1. amorphous HfO2 with 6.7 OH per nm², tetraisopropoxohafnium adsorbed, 2.39 nm² cell: transition-state theory on rev-vdW-DF2//r²SCAN+rVV10 (remark: not checked against measurements; one patch of a glass that a learned potential made) Arrhenius desorption activation energy of the intact molecule at 250 °C 2.80 eV, common logarithm of k_des in s⁻¹ for the molecularly adsorbed species leaving intact at 150 °C -9.9, common logarithm of k_des in s⁻¹ for the molecularly adsorbed species leaving intact at 250 °C -3.5, common logarithm of k_des in s⁻¹ for the molecularly adsorbed species leaving intact at 350 °C 0.8, common logarithm of k_des in s⁻¹ for the molecularly adsorbed species leaving intact at 450 °C 3.9